First-principles data

1. YTiInAl intermetallic (P4mm, no. 99): DFT (PBEsol) (remark: not the ground state) E$_{f}$ -0.29 eV/atom
2. cadmium mercury zinc sulfide (Cd$_{2}$Hg$_{2}$ZnS$_{5}$) (R3m, no. 160): SCAN+rVV10 (remark: doubtful: it includes the strain energy of another functional's geometry) E$_{f}$ -0.56 eV/atom
3. Ti8Mg3Cd (C2/m): r2SCAN meta-GGA (remark: doubtful: the average over energy may be far from the value at the Fermi level itself, and can even change the other way) DOS near E$_{F}$ (about ±0.4 eV) 0.639 states/eV per atom
4. calcium zinc oxide (CaZn$_{7}$O$_{8}$) (P3m1, no. 156): PBEsol+D3(BJ) electron effective mass 0.19 m_0
5. Sr$_{2}$AlAsO$_{6}$ (Fm$\bar{3}$m, no. 225), uniaxial [111] strain of +1%: DFT (PBEsol) V/N 10.8 Å³/atom
6. MgAg6Al (P4/mmm): r2SCAN+D3(BJ) DOS near E$_{F}$ (about ±0.2 eV) 0.263 states/eV per atom
7. strontium lead titanium oxide (SrPbTi$_{2}$O$_{6}$) (Pmm2, no. 25): DFT-LDA (remark: doubtful: it includes the strain energy of another functional's geometry) E$_{f}$ -3.07 eV/atom
8. In2Ga3AlNP5 (Cm): HSE06 hybrid DFT (remark: doubtful: it includes the strain energy of another functional's geometry) mixing energy relative to In$_{5}$AlNP$_{5}$ and Ga$_{5}$AlNP$_{5}$ in the Cm structure -11.33 meV atom⁻¹